| Crystal | Case | Functional | Remark | Apparent activation energy relative to the separated reactants [eV] |
|---|---|---|---|---|
| amorphous SiO2 surface bearing 4.1 OH groups per nm² | reaction O-H* + Ru(acac)3 → O-Ru(acac)2* + Hacac (Ru(acac)3 = tris(acetylacetonato)ruthenium) at a full inhibitor layer of acetic acid (bound by AcOH + OH* → C2H3O2* + H2O; 3.4 per nm²), 1.45 nm² of surface per supercell | HSE06-D3(BJ)//r²SCAN+rVV10 | not checked against measurements; an unconfirmed saddle; one patch of a glass that a learned potential made; the slab has a lower form | 1.34 |